Simulation summary

## ScNiC [P4₂/mmc]
r2SCAN meta-GGA results
maximum ρλ over the transport axes: 173 ×10⁻¹⁶ Ω m²

## C₃₂H₃₂ClN₄O₄Ru₂ [I4̄]
r2SCAN+rVV10 results
shear modulus: 6.2 GPa
Young modulus: 16.6 GPa
Poisson's coefficient ν: 0.33
density: 1.79 g/cc
bulk modulus of elasticity: 16.5 GPa
AU: 7.9